DFT results

monoclinic Ba1 Hf1 O8 Sb2 (C2/m, no. 12), on the lattice of BaHfAs2O8 by GGA-PBEsol => frequency of the lowest Γ-point optical mode (negative values denote imaginary frequencies) -60.30 1/cm, relative permittivity ε_r (electronic contribution, averaged over directions) 3.771, n_∞ (orientational average) 1.942
GaSeF (C2/m) by HSE06+D3(BJ) => frequency of the lowest Γ-point optical mode (negative values denote imaginary frequencies) 53.85 1/cm
tetragonal Ba1 Hf1 N2 (P4/nmm, no. 129) by r²SCAN => frequency of the lowest Γ-point optical mode (negative values denote imaginary frequencies) 71.18 1/cm
tetragonal Hf1 Li1 Ti1 (P4/nmm, no. 129) by r²SCAN => frequency of the lowest Γ-point optical mode (negative values denote imaginary frequencies) 54.93 1/cm
trigonal Al1 In5 N6 (P3m1, no. 156) by r²SCAN => frequency of the lowest Γ-point optical mode (negative values denote imaginary frequencies) 50.69 1/cm, mean phonon thermal conductivity κ_ph at a temperature of 300 K 50.09 W/m·K, κ_lat ⊥ c at room temperature 58.81 W/m·K, κ_l,avg (300 K, no isotope scattering) 50.42 W/m·K
double perovskite Ba₂ScNbO₆ (Fm3̄m, no. 225) by r²SCAN => frequency of the lowest Γ-point optical mode (negative values denote imaginary frequencies) 109.6 1/cm, relative permittivity ε_r (electronic contribution, averaged over directions) 4.757, n_∞ (orientational average) 2.181, extraordinary minus ordinary refractive index 0.000
monoclinic As1 Ga1 In3 P3 (Cm, no. 8), on the lattice of In3GaP3Sb by r²SCAN => frequency of the lowest Γ-point optical mode (negative values denote imaginary frequencies) 55.24 1/cm
trigonal Al3 Cu2 (P3̄m1, no. 164), on the lattice of Ru2Al3 by optPBE-vdW => frequency of the lowest Γ-point optical mode (negative values denote imaginary frequencies) 94.07 1/cm